Calculated properties

crystal  space group  system  theory  result
Y4Zr3O12  P-1  (21-3) surface, ending in Y2ZrO6 over Zr  r²SCAN  height of occupied surface states above the valence-band maximum (VBM) 0.36 eV; energy of the lowest unoccupied surface state below the CBM 0.11 eV; tensile surface stress τ averaged over in-plane directions 1.2 N/m
SrLaAuTe2S  Cmcm  (100)-oriented surface, outermost layer SrLaAuTe2S, subsurface SrLaAuTe2S  r2SCAN+rVV10  height of occupied surface states above the valence-band maximum (VBM) 0.12 eV; tensile surface stress τ averaged over in-plane directions 0.3 N/m